DFT results

| formula | space group | method | result |
|---|---|---|---|
| NpBr3 | Cmcm | r²SCAN+rVV10 | exfoliation energy 15.5 meV/Å²; exfoliation energy 73 meV/atom; layer ionisation energy 5.79 eV |
| orthorhombic CoMnTe | Cmcm | r²SCAN+rVV10 | exfoliation energy 23.9 meV/Å²; exfoliation energy 53 meV/atom; layer states at Fermi level 0.47 per eV per atom; layer step in vacuum level 0.01 eV; layer net moment 0.04 μB per formula unit |
| trigonal F<sub>2</sub>O<sub>6</sub>S<sub>2</sub>Tl | P-3 | r²SCAN+rVV10 | exfoliation energy 10.4 meV/Å²; exfoliation energy 22 meV/atom; exfoliation energy from a better stacking 11.6 meV/Å² |
| BiSb3Te6 | Cm | r²SCAN+rVV10 | exfoliation energy 19.8 meV/Å²; exfoliation energy 64 meV/atom; layer step in vacuum level 0.01 eV |
| hexagonal MoTe<sub>2</sub> | P-6m2 | r²SCAN+rVV10 | exfoliation energy 20.8 meV/Å²; exfoliation energy 76 meV/atom; exfoliation energy from a better stacking 22.5 meV/Å²; layer ionisation energy 5.08 eV |
| C6H8MnO4S2 | P21212 | r²SCAN+rVV10 | exfoliation energy 19.2 meV/Å²; exfoliation energy 23 meV/atom; layer ionisation energy 3.35 eV; layer electron affinity 0.32 eV |
| monoclinic CaH<sub>4</sub>O<sub>4</sub>P<sub>2</sub> | C2/c | r²SCAN+rVV10 | exfoliation energy 12.6 meV/Å²; exfoliation energy 21 meV/atom; layer ionisation energy 6.66 eV; layer electron affinity 0.36 eV |
| orthorhombic IO<sub>2</sub>Ta | Cmcm | r²SCAN+rVV10 | exfoliation energy 17.3 meV/Å²; exfoliation energy 31 meV/atom; layer ionisation energy 5.79 eV |
| trigonal F<sub>6</sub>MnSn<sub>2</sub> | P-3m1 | r²SCAN+U+rVV10 | exfoliation energy 17.1 meV/Å²; exfoliation energy 59 meV/atom; exfoliation energy without relaxing the layer 36.7 meV/Å²; layer ionisation energy 5.26 eV |
| orthorhombic ISY | Pmmn | r²SCAN+rVV10 | exfoliation energy 11.6 meV/Å²; exfoliation energy 43 meV/atom; layer ionisation energy 6.94 eV; layer electron affinity 3.73 eV |
| trigonal Ca<sub>2</sub>I<sub>2</sub>Po | P-3m1 | r²SCAN+rVV10 | exfoliation energy 10.6 meV/Å²; exfoliation energy 38 meV/atom; layer ionisation energy 5.89 eV |
| rhombohedral NiSr | R-3m | r²SCAN+rVV10 | exfoliation energy 49.9 meV/Å²; exfoliation energy 177 meV/atom; layer states at Fermi level 0.37 per eV per atom; layer work function 2.95 eV; layer net moment 0.57 μB per formula unit |
| monoclinic SiTa<sub>2</sub>Te<sub>4</sub> | P2<sub>1</sub>/c | r²SCAN+rVV10 | exfoliation energy 20.6 meV/Å²; exfoliation energy 73 meV/atom; layer ionisation energy 4.69 eV |
| CaNi | R-3m | r²SCAN+rVV10 | exfoliation energy 55.8 meV/Å²; exfoliation energy 185 meV/atom; layer states at Fermi level 0.66 per eV per atom; layer work function 3.02 eV; layer net moment 0.36 μB per formula unit |
| trigonal C<sub>2</sub>CuNb<sub>4</sub>S<sub>4</sub> | P3m1 | r²SCAN+rVV10 | exfoliation energy 25.9 meV/Å²; exfoliation energy 22 meV/atom; exfoliation energy from a better stacking 26.2 meV/Å²; layer states at Fermi level 0.29 per eV per atom; layer step in vacuum level 0.01 eV |
| rhombohedral BaC<sub>2</sub>F<sub>2</sub>O<sub>6</sub>Pb<sub>2</sub> | R-3m | r²SCAN+rVV10 | exfoliation energy 29.9 meV/Å²; exfoliation energy 53 meV/atom; layer ionisation energy 5.57 eV; layer electron affinity 1.03 eV |
| monoclinic In<sub>2</sub>S<sub>5</sub> | C2/c | r²SCAN+rVV10 | exfoliation energy 24.3 meV/Å²; exfoliation energy 34 meV/atom; exfoliation energy without relaxing the layer 29.8 meV/Å²; layer ionisation energy 5.56 eV; layer electron affinity 3.96 eV |
| rhombohedral Br<sub>2</sub>La<sub>2</sub>Pt | R-3m | r²SCAN+rVV10 | exfoliation energy 13.2 meV/Å²; exfoliation energy 40 meV/atom; layer states at Fermi level 0.21 per eV per atom; layer band overlap 0.17 eV; layer work function 4.67 eV |
| monoclinic C<sub>6</sub>H<sub>4</sub>N<sub>3</sub>NaO<sub>3</sub>S | P2<sub>1</sub>/c | r²SCAN+rVV10 | exfoliation energy 11.7 meV/Å²; exfoliation energy 8 meV/atom; layer ionisation energy 6.34 eV; layer electron affinity 2.63 eV |
| monoclinic CuNb<sub>4</sub>Se<sub>8</sub> | C2/m | r²SCAN+rVV10 | exfoliation energy 26.0 meV/Å²; exfoliation energy 42 meV/atom; layer states at Fermi level 0.47 per eV per atom; layer work function 5.70 eV; layer thickness between outermost nuclei 9.74 Å |
| C5H5AgN2O2 | P21/c | r²SCAN+rVV10 | exfoliation energy 20.9 meV/Å²; exfoliation energy 30 meV/atom; layer ionisation energy 4.78 eV; layer electron affinity 1.04 eV |
| K(H2SeO3)(HSeO3) | P21/c | r²SCAN+rVV10 | exfoliation energy 25.6 meV/Å²; exfoliation energy 40 meV/atom; layer ionisation energy 7.45 eV; layer electron affinity 2.40 eV |
| monoclinic Br<sub>4</sub>LiY | P2/m | r²SCAN+rVV10 | exfoliation energy 11.1 meV/Å²; exfoliation energy 51 meV/atom; exfoliation energy from a better stacking 11.4 meV/Å²; layer ionisation energy 7.58 eV |
| monoclinic Bi<sub>2</sub>Ir | C2/m | r²SCAN+rVV10 | exfoliation energy 40.1 meV/Å²; exfoliation energy 164 meV/atom; layer states at Fermi level 0.49 per eV per atom; layer work function 3.90 eV; layer thickness between outermost nuclei 3.93 Å |
| monoclinic C<sub>2</sub>H<sub>4</sub>NaO<sub>6</sub>P | P2/c | r²SCAN+rVV10 | exfoliation energy 38.5 meV/Å²; exfoliation energy 54 meV/atom; exfoliation energy without relaxing the layer 51.1 meV/Å²; layer ionisation energy 6.51 eV |
| trigonal BaPtSr | P3m1 | r²SCAN+rVV10 | exfoliation energy 36.7 meV/Å²; exfoliation energy 209 meV/atom; exfoliation energy from a better stacking 37.4 meV/Å²; layer states at Fermi level 0.82 per eV per atom; layer step in vacuum level 0.02 eV |
| Cu2HfS3 | P21/m | r²SCAN+rVV10 | exfoliation energy 19.2 meV/Å²; exfoliation energy 63 meV/atom; layer ionisation energy 5.36 eV |
| orthorhombic BrCrO | Pmmn | r²SCAN+U+rVV10 | exfoliation energy 16.5 meV/Å²; exfoliation energy 35 meV/atom; layer ionisation energy 6.33 eV; layer electron affinity 4.66 eV |
| GdAlCl6 | C2 | r²SCAN+rVV10 | exfoliation energy 10.6 meV/Å²; exfoliation energy 48 meV/atom; layer ionisation energy 8.33 eV; layer electron affinity 4.17 eV |
| rhombohedral S<sub>2</sub>Zr | R-3m | r²SCAN+rVV10 | exfoliation energy 16.9 meV/Å²; exfoliation energy 66 meV/atom; exfoliation energy from a better stacking 17.9 meV/Å²; layer ionisation energy 6.79 eV |
| monoclinic ordered NiTe<sub>1.5</sub>Se<sub>0.5</sub> | C2/m | r²SCAN+rVV10 | exfoliation energy 33.3 meV/Å²; exfoliation energy 137 meV/atom; layer states at Fermi level 0.47 per eV per atom; layer work function 4.70 eV; layer thickness between outermost nuclei 3.18 Å |
| Bi2Sn5S8 | P-3m1 | r²SCAN+rVV10 | exfoliation energy 18.0 meV/Å²; exfoliation energy 17 meV/atom; layer ionisation energy 5.29 eV |